DFT results

| Compound | Symmetry | Theory | Result | experiment |
|---|---|---|---|---|
| Ba3ZnON2 | P4/mmm | r²SCAN | mean atomic volume 22.1 Å^3/atom | - |
| Ca2MgAl2Si3O12 | P-1 | r2SCAN shifted to the HSE06 gap | refractive index in the long-wavelength limit 1.67; ε∞ 2.80; refractive index at 589 nm 1.69; birefringence in the long-wavelength limit 0.029; optical anisotropy Δn (589 nm) 0.030; reciprocal dispersive power 74 | CaMg0.5AlSi1.5O6 (alloy, clinopyroxene, C2/c): refractive index = 1.714 (at 589 nm, greatest principal value) |